DFT results

At the ωB97M-V/SMD//B3LYP-D4 level, the InP cluster model In(OH)2(H2O)-PH2 in the intermediate state of its In–P bond-breaking reaction with OH⁻ in water (3 further explicit waters, etchant at 1 mol/L, hydrolysis; at this point: with the bond broken and no new group other than water on the metal) shows a WBI(In–P_leaving) of 0.08, an intrinsic atomic orbital partial charge on the central indium atom of 1.60 e and a partial charge on the leaving phosphorus from intrinsic atomic orbital analysis of -0.67 e.

At the ωB97M-V/SMD//B3LYP-D4 level, the first intermediate (IM1) of the aqueous InCl2(H2O)-PH2 + HCl reaction (In–P cleavage, InP cluster model) (3 further explicit waters, etchant at 1 mol/L, its parts already together, a path on which the metal first binds the new group; at this point: with the bond whole and a new group other than water on the metal) shows a WBI(In–P_leaving) of 0.92, an intrinsic atomic orbital partial charge on the central indium atom of 0.96 e and a partial charge on the leaving phosphorus from intrinsic atomic orbital analysis of -0.23 e.

At the ωB97M-V/SMD//B3LYP-D4 level, the second transition state in the aqueous cleavage of the In-P bond of InCl2(H2O)-PH2 (a cluster model of InP) by acid hydrolysis with H3O⁺ (3 further explicit waters, etchant at 1 mol/L, hydrolysis; at this point: In-P breaks) shows a WBI(In–P_leaving) of 0.09, an intrinsic atomic orbital partial charge on the central indium atom of 1.34 e and a partial charge on the leaving phosphorus from intrinsic atomic orbital analysis of 0.06 e.

At the ωB97M-V/SMD//B3LYP-D4 level, the first intermediate in the aqueous oxidation of the In-P bond of In(OH)2(H2O)-PH2 (a cluster model of InP) by H2O2 with H3O⁺ (3 further explicit waters, etchant at 1 mol/L, its parts already together, multistep oxidation; at this point: with the bond whole and no new group other than water on the metal after the oxidant has split) shows a WBI(In–P_leaving) of 0.60, an intrinsic atomic orbital partial charge on the central indium atom of 1.45 e and a partial charge on the leaving phosphorus from intrinsic atomic orbital analysis of 0.78 e.

At the ωB97M-V/SMD//B3LYP-D4 level, the first intermediate in the aqueous oxidation of the In-P bond of In(OH)2(H2O)-PH2 (a cluster model of InP) by H2O2 (3 further explicit waters, etchant at 1 mol/L, multistep oxidation; at this point: with the bond whole and no new group other than water on the metal after the oxidant has split) shows a WBI(In–P_leaving) of 0.63, an intrinsic atomic orbital partial charge on the central indium atom of 1.43 e and a partial charge on the leaving phosphorus from intrinsic atomic orbital analysis of 0.80 e.

According to ωB97M-V/SMD//B3LYP-D4, intermediate IM2 in the attack of H3PO4 on InCl2(H2O)-PH2 (a molecular model of InP) leading to In–P cleavage in water (3 further explicit waters, etchant at 1 mol/L, a path on which the metal first binds the new group; at this point: with the bond whole and a new group other than water on the metal) has a WBI(In–P_leaving) of 0.49, an intrinsic atomic orbital partial charge on the central indium atom of 1.20 e and a partial charge on the leaving phosphorus from intrinsic atomic orbital analysis of 0.22 e.